Simulation summary

At the r2SCAN+rVV10//rev-vdW-DF2 level, the surface reaction Si2H6* + I* ⟶ SiH3SiH2* + HI* over Si-terminated NbSi2(10-12) with 5.2 nm⁻² of preadsorbed I (1.53 nm² cell) (remark: the same calculation in rev-vdW-DF2 missed its lab check on clean surfaces' barriers; the barrier may be too high, as the path starts above the reactants' lowest state; the layer rearranges into a higher form than its reference, and a lower one may exist; it binds differently on the clean surface; the clean surface's value is doubtful) shows a ΔEa,app (covered − clean), with gas-phase reference states of 2.90 eV.

At the r2SCAN+rVV10//rev-vdW-DF2 level, the surface reaction HCOOH(ads) → HCOO(ads) + H(ads) on Cp-covered Ru(10-15) (1.8 Cp nm⁻²) (1.69 nm² cell) (remark: not checked against measurements) shows a ΔE of reaction with adsorbates at infinite separation of -1.65 eV.

At the r2SCAN+rVV10//rev-vdW-DF2 level, the reaction Ti(CH3CH(CH3)O)4* → Ti(CH3CH(CH3)O)3(CH3C(CH3)O)* + H* on Si-terminated C54-TiSi2(111) precovered with 7.7 Cl per nm² (1.82 nm² cell) (remark: the same calculation in rev-vdW-DF2 missed its lab check on clean surfaces' barriers; the surface itself rearranges; the layer rearranges into a higher form than its reference, and a lower one may exist; may include a further rebuilding of the surface; any barrier to entering the layer is left out) shows a transition-state energy relative to the gas-phase reactant of 0.64 eV.

According to rev-vdW-DF2, the reaction Ir(C2H4)2(acac)* → Ir(CH3C(O)CC(CH3)O)(C2H4)2* + H* on Ir(111) precovered with 7.4 Si per nm² (1.61 nm² cell, acac: acetylacetonate) (remark: this method missed its lab check on clean surfaces' barriers) has a transition-state energy relative to the adsorbed reactant of 1.40 eV and a transition-state energy relative to the gas-phase reactant of -1.74 eV.